Simulation summary

Q: What does r2SCAN+rVV10 give for the reaction O-SiH2I* + H2O → O-SiH2(OH)* + HI (co-reactant's ligand exchange; following O-H* + SiH2I2 → O-SiH2I* + HI; the grafted Si is bonded to one O of the surface) on silanol-terminated SiO2(101) in the α-cristobalite structure, α_OH = 4.9 OH/nm² (single silanols only) (1.63 nm² surface cell)?
A: The bond distance of the new Si-O bond in the product state is 1.64 Å and the bond distance of the new H-O bond in the product state is 0.98 Å.

Task: estimate the r2SCAN+rVV10 result for the reaction O-H* + SiMe3(OMe) → O-SiMe3* + MeOH (SiMe3(OMe) = methoxytrimethylsilane) on amorphous HfO2 surface with an OH density of 6.7 nm⁻² (1.19 nm² supercell) (remark: one patch of a glass that a learned potential made).
Answer: product-state length of the newly formed Si–O bond 1.64 Å